Simulation summary

Formula	Symmetry	Case	Functional	Remark	Result
cubic diamond (carbon)	-	substitutional Ag dopant, charge 0, spin 3/2, about Td symmetry, nucleus: Ag with 12 C at 1.90 to 2.58 Å, part of the defect and with the most spin	HSE06	transition-metal guests' couplings missed their lab check; the orbital term is left out, and may be large	axial ¹⁰⁷Ag hyperfine coupling b (A∥ = a + 2b) 0.00 MHz
the reaction AlH(CH3)* → Al(CH3)* + H* on Al-terminated Ni2Al3(10-11)	-	-	rev-vdW-DF2	this method puts whole depositions too far uphill	reaction energy (each species adsorbed separately) -0.14 eV
amorphous indium zinc oxide with an atomic In:Zn ratio of 1:3	-	O atom (bonded to 2 In and 1 Zn; 3.50 Å from the defect) at an O vacancy (charge +2; the missing O was bonded to 3 In and 1 Zn; nearest metals In at 2.0 Å, Zn at 2.3 Å, In at 2.4 Å, In at 2.7 Å and In at 3.5 Å)	r2SCAN	such values missed their lab check; a learned potential made the glass; includes a lasting rearrangement of the glass	quadrupole coupling C_Q of ¹⁷O 4.52 MHz; field-gradient asymmetry η 0.18
single Si vacancy in the near-interface region of Si2N2O on (001)-oriented Si	-	3.5 Å into the Si from interface 1, at a site bonded to 4 Si, Fermi level at the VBM of Si, against Si	HISS	one site in one model; not checked against measurements	formation energy (charge -2) 6.95 eV; formation energy (charge -3) 8.94 eV
cubic trimolybdenum silicide (Mo3Si)	Pm-3n	Na-for-Si substitution	r2SCAN	not checked against measurements	solution energy (against bulk Na and bulk Si) 4.79 eV
bare 4H-SiC(11-20)	-	C atom (in CH3; bonded to 3 H, and to Si of the surface) of reacted SiMe3(NMe2) (split into C4H12NSi (on C and Si) and CH3 (on Si)), coverage 0.93 per nm²	HSE06 ΔSCF on r2SCAN+rVV10 geometries	its lab check passed, but had no case like this; other products may be lower	core-level C 1s binding energy (from the vacuum level of the adsorbate-free surface, calibrated to one measured line) 288.80 eV; core-level C 1s binding-energy shift (relative to the substrate's own line) 0.90 eV
Bi at the fcc Cu Σ19(331)[1-10] symmetric tilt grain boundary	-	substituting on the most open Cu site, one solute atom per 1.11 nm²	r2SCAN	this method missed its lab check	segregation energy from a substitutional site in bulk Cu (negative if bound) -0.87 eV
one Cs atom on free-standing monolayer 1T-ZrS2 with one S vacancy in the upper face	-	-	r2SCAN+rVV10	this method missed its lab check; a site away from the opening is lower	binding energy (at its deepest site, against the free atom, positive if bound) 3.01 eV; energy relative to bulk Cs (at its deepest site) -2.23 eV; energy relative to an adatom on the pristine sheet (at its deepest site) 0.20 eV
Ru72Mo18N10 as a non-crystalline solid	-	melt-quenched	PBEsol	a learned potential made the glass	shortest distance from N to the nearest N 2.53 Å; shortest distance from N to the nearest Mo 1.96 Å; shortest distance from N to the nearest Ru 1.89 Å; shortest distance from Mo to the nearest Mo 2.48 Å; shortest distance from Mo to the nearest Ru 2.36 Å; shortest distance from Ru to the nearest Ru 2.37 Å
an O vacancy with 2 La in place of 2 Hf beside it near the interface of amorphous HfO2 on monolayer WS2	-	1.1 Å into the amorphous HfO2 from interface 1	r2SCAN+rVV10	one site in one model; one charge is only metastable; a nearby site is lower; a lower state of another sort isn't counted; the same calculation in HSE06 missed its lab check	transition level above valence band of monolayer WS2 (+1/0) -0.72 eV
(111) surface of silicon with every outermost atom terminated by a single hydrogen atom	-	etch step (*Si)3Si(OH) + H2O2(g) → (*Si)2Si(OH)2 + *Si(OH) (H2O2 breaking the Si-Si back bond), 1.15 nm² cell	HSE06-D3(BJ)//r2SCAN+rVV10	not checked against measurements	reaction energy (from the separated reactants to the product) -3.64 eV
bare RuO2(110)	-	etch step XeF2(g) → 2 F (each on 1 Ru) + Xe (near the surface, with no covalent bond to it) (XeF2 breaking its Xe-F bond), 1.18 nm² cell	r2SCAN+rVV10	not checked against measurements; no saddle was found; r2SCAN+rVV10's magnetism here may be an artefact	activation barrier (from the start of the path) 0.00 eV
polar Pca2₁ HfO2 with cation-site fractions of 6.25% Al and 6.25% Ta	-	(001) film at 0% biaxial strain, one quasi-random Hf28Al2Ta2O64 cell, uniform polarization reversal with oxygen crossing the cation planes, through Pbcm	r2SCAN+rVV10	-	mean travel of the anions relative to the cations 0.744 Å; effective charge of an anion over its travel -2.03 e
cubic platinum dialuminide (PtAl2)	Fm-3m	fluorite-type structure, under a constant hydrostatic pressure of 8 GPa, in tension along [111], other stresses relaxed, stress and strain counted from the hydrostatic state	r2SCAN	past the first instability in r2SCAN	transverse strain (perpendicular to the load and to [1-10], at 37.5% tensile strain) -11.2 %
H elimination from adsorbed Si3H8 to adsorbed SiH3SiHSiH3 on Si-terminated IrSi(011) (lattice axes b < a < c) carrying 8.9 Cl/nm²	-	1.57 nm² cell	optB88-vdW//rev-vdW-DF2	the same calculation in rev-vdW-DF2 missed its lab check on clean surfaces' barriers; it binds differently on the clean surface; the clean surface's value is doubtful	energy of the transition state less that on the clean surface, both relative to the gas 0.86 eV
zinc-blende gallium monophosphide	-	complex formed by H in an interstitial position and a Si-for-Ga substitution, charge 0	r2SCAN	-	Bader charge of P (mean over 3 atoms 2.3 Å from the defect's centre) -1.00 e; Bader charge of Ga (mean over 3 atoms 2.9 Å from the defect's centre) 0.82 e; Bader charge of P (one atom 3.4 Å from the defect's centre) -0.83 e; Bader charge of P (mean over 3 atoms 3.5 Å from the defect's centre) -0.79 e; Bader charge of Ga (mean over 4 atoms 4.1 Å from the defect's centre) 0.80 e; Bader charge of P (mean over 3 atoms 5.2 Å from the defect's centre) -0.80 e